Calculated properties

compound, space group, case, functional, remark, result
Mg2Cr3GaS8, R-3m, "neutral chromium on the magnesium site, 28-atom supercell, elemental reference states", GGA-PBEsol, not the ground state, defect formation energy 2.32 eV
(11-20) FrRuF6 surface, R-3m, film thickness 8.1 Å, r2SCAN+D3(BJ), -, ionization potential 8.23 eV
MnFeCo3Ni3, Pmmm, "vanadium-on-manganese substitution, 1 in every 4 substituted", rMS-RPBEl, doubtful, density of states within about 0.4 eV of the Fermi level 0.786 states/eV per atom; spin polarisation near the Fermi level -44.20 %; net spin moment of the cell 46.66 μB; largest spin moment on one atom 3.381 μB
Cd2HgSeTe2, I-4m2, -, PET-OMat-S (machine-learned potential), -, bulk modulus 37 GPa
Fe2Co2Ge, -, "(0001) thin film, thickness: approx. 12 Å, indexing: ordered cell, substitution: Ni for outermost Fe", r²SCAN, -, net moment 1.44 μB per atom
double perovskite Ba2HoSbO6, -, "hafnium-on-antimony substitution, 1 in every 4 substituted", GGA-PBEsol, not the ground state; doubtful, net spin moment of the cell 8.715 μB; largest spin moment on one atom 3.961 μB
KLi6IrO6, R-3m, -, r2SCAN-L, -, density of states within about 0.4 eV of the Fermi level 0.268 states/eV per atom; spin polarisation near the Fermi level -88.56 %; largest spin moment on one atom 1.124 μB
(110) MgTiAuAg surface, F-43m, film thickness 6.8 Å, r²SCAN, -, calculated band gap 0.00 eV
V5S8, C2/m, "copper-on-vanadium substitution (site 1 of 3), 1 in every 10 substituted", GGA-PBEsol, -, substitution energy 2.20 eV
MnFe3Pt, Fmm2, -, SevenNet-l3i5 (machine-learned potential), -, volume 12.4 Å³ per atom
W, Pm-3n, -, optB86b-vdW, -, density of states within about 0.4 eV of the Fermi level 0.434 states/eV per atom
SnSSe, P63mc, "gallium-on-tin substitution, 1 in every 8 substituted", DD-RSH-CAM, -, calculated gap between filled and empty levels 0.000 eV